Formula & Space group & Functional & Remark & Energy of mixing from In6GaAs3Sb4 and In6GaP3Sb4 in the Cm structure [meV/atom] \\
\hline
In$_6$GaAsP$_2$Sb$_4$ & Cm, #8 & DFT-LDA & doubtful: it includes the strain energy of another functional's geometry & -1.429 \\